Simulation summary

| formula | space group | functional | remark | formation energy per atom [eV/atom] |
|---|---|---|---|---|
| Sr2RuCuSi2 | P-4m2 | HSE06 | doubtful: it includes the strain energy of another functional's geometry | -0.40 |
| Zr3CuAu2Ga3Sn3 | P-1 | HSE06 | - | -0.44 |
| HfNi4Pt | F-43m | HSE06 | - | -0.45 |
| monoclinic CaMoO6Pb2 | No. 12 | r2SCAN | - | -2.06 |
| monoclinic CSiSn2 | No. 5 | HSE06 | doubtful: it includes the strain energy of another functional's geometry | 0.56 |
| tetragonal AsF5Na2 | No. 107 | HSE06 | - | -2.41 |
| monoclinic Al4La4SSe | No. 12 | SG4 | - | -1.10 |
| tetragonal CSn2 | No. 119 | HSE06 | - | 0.79 |
| trigonal Cl6CsPbTl | No. 149 | r²SCAN+SOC | - | -1.34 |
| Ba2Hf3S8 | C2/m | LDA | - | -2.01 |
| In2GaAlSb4 | Pm | PBEsol | - | -0.08 |
| monoclinic BrI3La4Pt4 | No. 8 | r²SCAN+D3(BJ) | - | -1.62 |
| trigonal As8CdZn3 | No. 164 | r²SCAN+rVV10 | doubtful: it includes the strain energy of another functional's geometry | 0.11 |
| trigonal CdS4Se2Zn5 | No. 156 | PBEsol | - | -0.73 |
| MgIn2Se4 | Fd-3m | r²SCAN+D3(BJ) | doubtful: it includes the strain energy of another functional's geometry | -0.92 |
| rhombohedral B2CaHfO6 | No. 167 | LDA | - | -3.34 |